First-principles data

Pb4SnTe5 (space group R-3m), -3% biaxial strain in the (0001) plane by GFN1-xTB (tight binding) → volume per atom 28.6 A^3/atom